NbAgIn2 (P4/mmm, tetragonal) was studied in DFT-r2SCAN, where its reflectivity (450 nm) equals 46 %, its reflectivity (550 nm) equals 46 %, its reflectivity (633 nm) equals 45 % and its reflectivity (650 nm) equals 45 %.

Within r2SCAN+rVV10, Sr4YTe5 (I4/m, tetragonal) is found to have a reflectivity (450 nm) of 23 %, a reflectivity (550 nm) of 17 %, a reflectivity (633 nm) of 14 % and a reflectivity (650 nm) of 14 %.

Within DFT-r2SCAN, GdRu2P2 (I4/mmm, tetragonal) is found to have a reflectivity (450 nm) of 43 %, a reflectivity (550 nm) of 46 %, a reflectivity (633 nm) of 48 % and a reflectivity (650 nm) of 48 %.

CoAlSi (F-43m) was studied in DFT-r2SCAN, where its reflectivity (450 nm) equals 44 %, its reflectivity (550 nm) equals 54 %, its reflectivity (633 nm) equals 65 % and its reflectivity (650 nm) equals 66 %.

Within DFT-r2SCAN, Th2CuAuAl6 (P4mm) is found to have a reflectivity (450 nm) of 58 %, a reflectivity (550 nm) of 55 %, a reflectivity (633 nm) of 58 % and a reflectivity (650 nm) of 59 %.

TbMn6Sn6 (P6/mmm, hexagonal) was studied in DFT-r2SCAN, where its reflectivity (450 nm) equals 48 %, its reflectivity (550 nm) equals 55 %, its reflectivity (633 nm) equals 57 % and its reflectivity (650 nm) equals 58 %.

Within DFT-r2SCAN, CaY2InN (P4/mmm, tetragonal) is found to have a reflectivity (450 nm) of 46 %, a reflectivity (550 nm) of 47 %, a reflectivity (633 nm) of 42 % and a reflectivity (650 nm) of 41 %.

MnSbO4 (I41md, tetragonal) was studied in r2SCAN+U, where its reflectivity (450 nm) equals 15 %, its reflectivity (550 nm) equals 13 %, its reflectivity (633 nm) equals 15 % and its reflectivity (650 nm) equals 15 %.

Ca2CuBe2P3 (P63/mmc) was studied in DFT-r2SCAN, where its reflectivity (450 nm) equals 39 %, its reflectivity (550 nm) equals 39 %, its reflectivity (633 nm) equals 35 % and its reflectivity (650 nm) equals 34 %.

Within DFT-r2SCAN, ScAu6Zn8 (R-3, rhombohedral) is found to have a reflectivity (450 nm) of 64 %, a reflectivity (550 nm) of 59 %, a reflectivity (633 nm) of 56 % and a reflectivity (650 nm) of 56 %.

Ca2Rh5SnSi2 (P4/mbm, tetragonal) was studied in DFT-r2SCAN, where its reflectivity (450 nm) equals 44 %, its reflectivity (550 nm) equals 52 %, its reflectivity (633 nm) equals 56 % and its reflectivity (650 nm) equals 56 %.

Within DFT-r2SCAN, Sc4PTe3 (Cmmm, orthorhombic) is found to have a reflectivity (450 nm) of 26 %, a reflectivity (550 nm) of 29 %, a reflectivity (633 nm) of 31 % and a reflectivity (650 nm) of 31 %.

MgAg2Au8 (C2/m, monoclinic) was studied in DFT-r2SCAN, where its reflectivity (450 nm) equals 42 %, its reflectivity (550 nm) equals 81 %, its reflectivity (633 nm) equals 88 % and its reflectivity (650 nm) equals 89 %.

Within DFT-r2SCAN, Sm3Tl5 (Cmcm) is found to have a reflectivity (450 nm) of 55 %, a reflectivity (550 nm) of 56 %, a reflectivity (633 nm) of 58 % and a reflectivity (650 nm) of 59 %.

V2ReRu (P4/mmm, tetragonal) was studied in DFT-r2SCAN, where its reflectivity (450 nm) equals 59 %, its reflectivity (550 nm) equals 59 %, its reflectivity (633 nm) equals 60 % and its reflectivity (650 nm) equals 61 %.

Nb2VRu (P4/mmm, tetragonal) was studied in DFT-r2SCAN, where its reflectivity (450 nm) equals 58 %, its reflectivity (550 nm) equals 65 %, its reflectivity (633 nm) equals 66 % and its reflectivity (650 nm) equals 66 %.

V3C (Cmcm) was studied in DFT-r2SCAN, where its reflectivity (450 nm) equals 55 %, its reflectivity (550 nm) equals 55 %, its reflectivity (633 nm) equals 55 % and its reflectivity (650 nm) equals 56 %.

FeNi3Pt4 (I4/mmm, tetragonal) was studied in DFT-r2SCAN, where its reflectivity (450 nm) equals 68 %, its reflectivity (550 nm) equals 66 %, its reflectivity (633 nm) equals 66 % and its reflectivity (650 nm) equals 66 %.

Within DFT-r2SCAN, Ag6Zn5 (C2/m, monoclinic) is found to have a reflectivity (450 nm) of 73 %, a reflectivity (550 nm) of 76 %, a reflectivity (633 nm) of 78 % and a reflectivity (650 nm) of 78 %.

Hf3RhCu2Al3 (P-62m, hexagonal) was studied in DFT-r2SCAN, where its reflectivity (450 nm) equals 46 %, its reflectivity (550 nm) equals 48 %, its reflectivity (633 nm) equals 51 % and its reflectivity (650 nm) equals 51 %.

HfAgIn (Cmcm, orthorhombic) was studied in DFT-r2SCAN, where its reflectivity (450 nm) equals 56 %, its reflectivity (550 nm) equals 54 %, its reflectivity (633 nm) equals 53 % and its reflectivity (650 nm) equals 53 %.

Sc6PdAg5 (Cmmm, orthorhombic) was studied in DFT-r2SCAN, where its reflectivity (450 nm) equals 34 %, its reflectivity (550 nm) equals 32 %, its reflectivity (633 nm) equals 47 % and its reflectivity (650 nm) equals 50 %.

Within DFT-r2SCAN, ScMg3Rh4 (R-3m, rhombohedral) is found to have a reflectivity (450 nm) of 49 %, a reflectivity (550 nm) of 53 %, a reflectivity (633 nm) of 56 % and a reflectivity (650 nm) of 57 %.

Y3Rh3Ga (Cmcm, orthorhombic) was studied in DFT-r2SCAN, where its reflectivity (450 nm) equals 48 %, its reflectivity (550 nm) equals 47 %, its reflectivity (633 nm) equals 55 % and its reflectivity (650 nm) equals 55 %.

Within DFT-r2SCAN, La2NiPdSb2 (P-6m2) is found to have a reflectivity (450 nm) of 41 %, a reflectivity (550 nm) of 41 %, a reflectivity (633 nm) of 48 % and a reflectivity (650 nm) of 49 %.

La3In2Al4 (C2/m, monoclinic) was studied in DFT-r2SCAN, where its reflectivity (450 nm) equals 47 %, its reflectivity (550 nm) equals 45 %, its reflectivity (633 nm) equals 47 % and its reflectivity (650 nm) equals 47 %.

Sc3Ni2Al7 (R-3m, rhombohedral) was studied in DFT-r2SCAN, where its reflectivity (450 nm) equals 54 %, its reflectivity (550 nm) equals 53 %, its reflectivity (633 nm) equals 55 % and its reflectivity (650 nm) equals 54 %.

Within DFT-r2SCAN, Ta4Nb5In (P4/mmm, tetragonal) is found to have a reflectivity (450 nm) of 48 %, a reflectivity (550 nm) of 54 %, a reflectivity (633 nm) of 60 % and a reflectivity (650 nm) of 61 %.

Sn3AsSe2 (C2/c, monoclinic) was studied in r2SCAN+rVV10, where its reflectivity (450 nm) equals 66 %, its reflectivity (550 nm) equals 71 %, its reflectivity (633 nm) equals 65 % and its reflectivity (650 nm) equals 64 %.

Sr3Pt7Ga2 (R-3m, rhombohedral) was studied in DFT-r2SCAN, where its reflectivity (450 nm) equals 57 %, its reflectivity (550 nm) equals 60 %, its reflectivity (633 nm) equals 59 % and its reflectivity (650 nm) equals 59 %.

LaRhPN (P4/nmm, tetragonal) was studied in DFT-r2SCAN, where its reflectivity (450 nm) equals 32 %, its reflectivity (550 nm) equals 27 %, its reflectivity (633 nm) equals 31 % and its reflectivity (650 nm) equals 32 %.

BaSrAuGe3 (Fmmm) was studied in DFT-r2SCAN, where its reflectivity (450 nm) equals 40 %, its reflectivity (550 nm) equals 45 %, its reflectivity (633 nm) equals 45 % and its reflectivity (650 nm) equals 44 %.